Simulation summary

In3NAsSb (P3m1), +1% uniaxial strain along [1-100], other dimensions held by HSE12 -> calculated band gap 0.00 eV
tetragonal GaAgS2, +3% isotropic strain within the (110) plane by DD-r²SCANH -> calculated band gap 2.46 eV; vs lab value: unstrained GaAgS2 (chalcopyrite, I-42d): band gap = 2.73 eV (300 K)
MgLu2SiO6 (R-3) by WC -> calculated band gap 5.02 eV
ordered Cd0.75Zn0.25Te (Pmm2) by WC -> calculated band gap 0.84 eV